Compound & Symmetry & System & Theory & Remark & Result \\
\hline
adsorbate-free rutile-type TiO$_{2}$(110) & - & ordered monolayer of the sulfonic acid C8H18O3S (R-SO3H → RSO3* + H*, R = octyl, H* on a surface anion), 5.23 molecules/nm², 2 per cell & optB88-vdW on rev-vdW-DF2 geometries & not checked against measurements; sensitive to the slab's thickness; not every molecule is bonded to the surface; protons moved, so the layer isn't quite the equation's product & grafting energy per molecule from the vapour onto the ungrafted surface (favourable when negative) -2.50 eV \\
the gas-phase ligand exchange In(C2H5)2Cl + Zn(C2H5)2 → In(C2H5)3 + Zn(C2H5)Cl & - & - & collision-limit rate theory on PBE0-D3(BJ)//ωB97X-D3(BJ) & not checked against measurements; no saddle was found, and the real rate may be far lower & base-10 logarithm of an upper limit to the limiting high-pressure rate constant k$_{∞}$ in cm³ molecule⁻¹ s⁻¹ at 100 °C -11.3; base-10 logarithm of an upper limit to the limiting high-pressure rate constant k$_{∞}$ in cm³ molecule⁻¹ s⁻¹ at 200 °C -11.1; base-10 logarithm of an upper limit to the limiting high-pressure rate constant k$_{∞}$ in cm³ molecule⁻¹ s⁻¹ at 300 °C -11.0; base-10 logarithm of an upper limit to the limiting high-pressure rate constant k$_{∞}$ in cm³ molecule⁻¹ s⁻¹ at 400 °C -10.9 \\
non-crystalline In-Ga oxide of metal composition In:Ga = 1:2 & - & O atom (bonded to 4 In; 2.63 Å from the defect) at interstitial H (charge -1; as a hydroxyl; nearest metals Ga at 2.5 Å, Ga at 2.6 Å, In at 2.7 Å, In at 3.2 Å and Ga at 3.2 Å) & r²SCAN & not checked against measurements; a learned potential made the glass; metals trap two of the electrons, and in HSE06 such forms are almost never as stable as charge +1; without the cell's charged background, about 0.2 eV higher per unit of positive charge; with the core hole its sign may differ & ΔE$_{B}$(O 1s, initial state) with respect to the pristine-film O average -0.17 eV; O 1s binding energy shift without final-state effects, relative to the same atom in the absence of the defect -0.10 eV \\
wurtzite gallium nitride & P6$_{3}$mc, #186 & gallium-site calcium next to gallium-site calcium, charge -1, spin 1/2, about Cs symmetry, nucleus: Ga with 4 N at 1.91 to 1.94 Å, 1.91 Å from the atom with the most spin, mean of 2 alike & HSE & - & nuclear quadrupole coupling constant (NQCC) of gallium-69 12.2 MHz; η$_{EFG}$ 0.38; integrated spin magnetization in the atom's Voronoi volume -0.006 electrons; atomic s spin population ρ$_{s}$ (PAW sphere) -0.006 electrons; p-orbital spin population in the atom's PAW sphere -0.013 electrons; integrated d spin density inside the atomic PAW sphere 0.010 electrons \\